Computed values

low-density a-InGaZnO4 (ρ = 5.53 g/cm³), O atom (bonded to 1 In, 1 Ga and 1 Zn; 2.49 Å from the defect) at an O vacancy holding two H (charge 0; as two H on metals; the missing O was bonded to 1 Ga and 2 Zn; nearest metals Zn at 1.7 Å, Ga at 2.2 Å, Zn at 2.6 Å, Zn at 3.3 Å and Ga at 3.7 Å) by r2SCAN meta-GGA (remark: such values missed their lab check; a learned potential made the glass; includes a lasting rearrangement of the glass) => quadrupole coupling C_Q of ¹⁷O 5.61 MHz, field-gradient asymmetry η 0.36